compound; case; theory; remark; result
Ge(110), with one H on each top Ge atom; etch step (*Ge)(*GeH)2Ge(OCH3) + HCl(g) → (*Ge)(*GeH)GeCl(OCH3) + *GeH2 (HCl breaking the Ge-Ge chain bond), 1.36 nm² cell; HSE06-D3(BJ)//r2SCAN+rVV10; not checked against measurements; "reactant adsorption energy (negative if bound) -0.37 eV; relative energy of the product (separated reactants = 0) 0.52 eV"
Si0.5Ge0.5(100), with OH on each dimer's Si and H on its Ge, on alternate sides of the row; reaction O-H* + SiH3(NiPr2) → O-SiH3* + HNiPr2 (first ligand exchange), 1.22 nm² slab cell; ωB97M-V//r2SCAN+rVV10; "not checked against measurements; one random arrangement of the alloy"; "adsorption energy before reaction (negative if bound) -0.75 eV; E(separated products) − E(separated reactants) -0.86 eV; energy of the adsorbed products relative to the separated reactants, before desorption -1.27 eV; desorption energy of the gas-phase product 0.41 eV"
F-terminated α-Al2O3(0001) (15.3 F/nm²); ligand transfer F* + B(CH3)3 → CH3* + BF(CH3)2, which hands CH3 to a top Al atom (originally bonded to 3 O and 3 F), lateral cell area of 1.37 nm²; HSE06-D3(BJ)//r2SCAN+rVV10; not checked against measurements; "adsorption energy before reaction (negative if bound) -0.36 eV; overall reaction energy for the lowest-energy surface structure found, separated reactants to separated products 1.25 eV"
clean Ga-adatom GaN(000-1)-(2×2) surface; "reaction NH2N(CH3)2(g) → NH2* + N(CH3)2* (dissociative adsorption; NH2 goes to the N rest atom and N(CH3)2 to the Ga adatom) at an adatom and the nearest rest atom (bare Ga and bare N), 1.05 nm² slab cell"; HSE06-D3(BJ)//r2SCAN+rVV10; not checked against measurements; "adsorption energy before reaction (negative if bound) -2.15 eV; product energy referenced to the separated reactants -2.80 eV"
α-cristobalite SiO2(101) surface with 4.9 single silanol groups/nm²; "reaction O-BCl2* + N2H4 → O-BCl(NHNH2)* + HCl (co-reactant's ligand exchange; following O-H* + BCl3 → O-BCl2* + HCl; the grafted B is bonded to one O of the surface), periodic cell with a 1.63 nm² cross section"; HSE06-D3(BJ)//r2SCAN+rVV10 with a ωB97M-V cluster correction; not checked against measurements; "reactant adsorption energy (negative if bound) -1.74 eV; net energy change from isolated reactants to isolated products -0.40 eV"
β-Si3N4(0001) slab capped with 6.0 NH2/nm² and 6.0 NH/nm²; etch step (*N)2(*NH)Si(OH) + HCl(g) → (*N)2(*NH)SiCl + H2O(g) (HCl replacing OH), periodic slab with a lateral area of 1.50 nm²; rev-vdW-DF2//r2SCAN+rVV10; "not checked against measurements; a proton is already shared or passed in the adsorbed state"; reactant adsorption energy (negative if bound) -0.91 eV
fluorine-terminated m-HfO2(-111) with a F surface density of 18.3 nm⁻²; "ligand transfer F* + Al(CH3)3 → CH3* + AlF(CH3)2, which hands CH3 to a top Hf atom (originally bonded to 5 F and 3 O; already with 2 CH3 in place of as many F), lateral cell area of 1.31 nm²"; r2SCAN+rVV10; "not checked against measurements; the starting surface has a lower form; the surface is metastable, as it has a lower form"; adsorption energy before reaction (negative if bound) -0.84 eV
H-terminated Si(100)-(2×1) with one H per dimer atom; reaction Si-H* + SiH(NMe2)3 → Si-NMe2* + SiH2(NMe2)2 (ligand's swap with surface hydrogen), periodic cell with a 1.18 nm² cross section; RPBE//r2SCAN+rVV10; not checked against measurements; "reactant adsorption energy (negative if bound) 0.41 eV; net energy change from isolated reactants to isolated products 0.29 eV; reaction energy ΔE_r before product desorption, referenced to the separated reactants 0.69 eV; E_des of the gas-phase product -0.39 eV"
pristine RuO2(110) surface; "etch step *Ru + *OH + HF(g) → *Ru-F + H2O(g) (HF turning OH into H2O; once the site has reacted with 1 HF), lateral cell area of 1.18 nm²"; RPBE//r2SCAN+rVV10; "not checked against measurements; its electronic state is in doubt; r2SCAN+rVV10's magnetism here may be an artefact"; "adsorption energy before reaction (negative if bound) -0.54 eV; energy of reaction between the separated reactants and the separated products 0.88 eV; minimum ΔE_rxn over the sites sampled (separated reactants → separated products) 0.11 eV; ΔE from separated reactants to adsorbed products, prior to desorption -0.53 eV"
otherwise H-covered diamond(001)-2×1; reaction H2O(g) → OH* + H* (dissociative adsorption) at the two atoms of one dimer (bare C and bare C), 1.01 nm² cell; ωB97M-V//r2SCAN+rVV10; not checked against measurements; "adsorption energy before reaction (negative if bound) -0.30 eV; product energy referenced to the separated reactants -3.11 eV"
hydroxylated β-Ga2O3(010), with 5.8 terminal OH and 5.8 bridging OH per nm²; reaction O-H* + Ga(acac)3 → O-Ga(acac)2* + Hacac (first ligand exchange), 1.37 nm² cell; RPBE//r2SCAN+rVV10; "not checked against measurements; a bond of the adsorbed molecule has already changed; that state lies past the path's highest saddle"; adsorption energy before reaction (negative if bound) 1.69 eV
fluorinated ZnO(10-10) in the wurtzite structure, 11.9×10¹⁴ F/cm²; ligand transfer F* + CH3COCl → Cl* + CH3COF, which hands Cl to a top Zn atom (originally bonded to 4 F and 1 O), lateral cell area of 1.34 nm²; r2SCAN+rVV10; "not checked against measurements; other bonds change too; the surface is metastable, as it has a lower form"; adsorption energy before reaction (negative if bound) -0.80 eV
(001)-oriented SnF4 surface; "ligand transfer F* + BCl3 → Cl* + BFCl2, which hands Cl to a top Sn atom (originally bonded to 6 F; already with 1 Cl in place of as many F), lateral cell area of 1.65 nm²"; RPBE//r2SCAN+rVV10; not checked against measurements; "adsorption energy before reaction (negative if bound) 0.24 eV; ΔE from separated reactants to adsorbed products, prior to desorption 0.82 eV; overall reaction energy for the lowest-energy surface structure found, separated reactants to separated products 0.14 eV"
otherwise adsorbate-free β2(2×4) GaAs(001); "reaction AsH2C(CH3)3(g) + Cl* → AsHC(CH3)3* + HCl(g) (exchange with a surface group; the molecule's H atom bonds to the surface group's Cl atom, and the rest of the molecule stays on the surface) at a surface Ga atom at the trench's edge, H* on an As next to the site, 2.55 nm² cell"; HSE06-D3(BJ)//r2SCAN+rVV10; not checked against measurements; "adsorption energy before reaction (negative if bound) -1.43 eV; E(separated products) − E(separated reactants) 0.08 eV; energy of the adsorbed products relative to the separated reactants, before desorption -0.51 eV; desorption energy of the gas-phase product 0.59 eV"
pristine InAs(110) surface; reaction MeOH → OMe* + H* (dissociative adsorption), 1.57 nm² slab cell; rev-vdW-DF2//r2SCAN+rVV10; not checked against measurements; "adsorption energy before reaction (negative if bound) -0.76 eV; product energy referenced to the separated reactants 0.26 eV; energy of reaction from isolated reactants to product, at the best site identified -0.05 eV"
O(2×1)/W(110) (θ = 0.50 ML, threefold hollow); reaction SiH3(NiPr2) → SiH3* + NiPr2* (dissociative adsorption), 1.13 nm² slab cell; rev-vdW-DF2//r2SCAN+rVV10; not checked against measurements; "adsorption energy before reaction (negative if bound) -0.98 eV; product energy referenced to the separated reactants -0.10 eV; energy of reaction from isolated reactants to product, at the best site identified -1.28 eV"